r2SCAN gives interstitial N at the metastable form of the coincidence interface of NiAl(110) with N-terminated wurtzite AlN(000-1) (most stable site, one solute atom per 0.93 nm², matched at 8:11 surface cells, rotated by 12.4°, AlN strained by 3.7% and -2.7%) (remark: an idealized interface, with no sites tried inside the AlN; the clean interface may be only metastable) a distance from the N solute to the nearest Al atom of 1.94 angstrom, a distance from the N solute to the nearest Ni atom of 2.07 angstrom, a Bader charge of the N solute of -2.30 e and a V$_{Vor}$(N solute) of 9.0 Å^3.

r2SCAN gives interstitial N at the coincidence interface of Al-terminated θ-CuAl2(001) with O-terminated α-quartz SiO2(0001) (most stable site, one solute atom per 1.08 nm², matched at 3:5 surface cells, rotated by 15°, SiO2 strained by 3.5% and -0.4%) (remark: an idealized interface, with no sites tried inside the SiO2; the partner has distorted) a distance from the N solute to the nearest Al atom of 1.82 angstrom, a distance from the N solute to the nearest Cu atom of 2.00 angstrom and a V$_{Vor}$(N solute) of 12.2 Å^3.